Simulation summary

dissociation of adsorbed SiH3N(CH3)2 into adsorbed N(CH3)2 and SiH3 on Si-terminated NbSi2(10-12) with 9.1 preadsorbed Cl atoms per nm², slab cell with a surface area of 1.53 nm² by optB88-vdW//rev-vdW-DF2 (remark: the same calculation in rev-vdW-DF2 missed its lab check on clean surfaces' barriers; the layer has a lower arrangement that the search missed; the surface itself rearranges; the layer rearranges into a higher form than its reference, and a lower one may exist; the search may have missed a lower arrangement of the layer; may include a further rebuilding of the surface) → energy of the transition state relative to the gas-phase reactant 0.87 eV
the reaction Rh(acac)(cod)* → Rh(CH3C(O)CHC(CH2)O)(cod)* + H* on Rh(211) precovered with 11.2 H per nm², 1.78 nm² cell, acac: acetylacetonate, cod: 1,5-cyclooctadiene by rev-vdW-DF2 (remark: this method missed its lab check on clean surfaces' barriers; any barrier to entering the layer is left out) → energy of the transition state relative to the gas-phase reactant -1.67 eV